Computed values

At the r2SCAN+rVV10 level, AlN (wurtzite), Mg content 4.17% and Zr content 4.17% of cation sites (stress-free, one quasi-random Al44Mg2Zr2N48 cell) shows a c-axis longitudinal speed of sound under open-circuit conditions of 10.49 km/s.